Simulation summary

compound & system & theory & remark & result \\
\hline
Si(100)-(2×1):F with one F on each dimer atom & etch step (*Si)2(*SiF)GeF + HF(g) → (*Si)2GeF2 + *SiHF (HF breaking the Ge-Si dimer bond; Ge in place of the reacting Si atom), cell area 1.18 nm² & HSE06-D3(BJ)//r²SCAN+rVV10 & r2SCAN+rVV10 missed its lab check on barriers & activation barrier relative to the adsorbed state 1.77 eV \\
β-Si$_3$N$_4$(0001) with respective NH$_2$ and NH surface densities of 6.0 and 6.0 nm⁻² & reaction N-H* + InCp → N-In* + CpH (first ligand exchange), simulation cell of area 1.50 nm² & HSE06-D3(BJ)//r²SCAN+rVV10 & r2SCAN+rVV10 missed its lab check on barriers & energy barrier relative to the adsorbed reactants 1.16 eV; relative energy of the TS (separated reactants = 0) 0.63 eV; reverse energy barrier from the product state before desorption 0.32 eV; overall barrier for reaction and desorption, taken as the largest uphill energy difference from any earlier to any later state 1.33 eV \\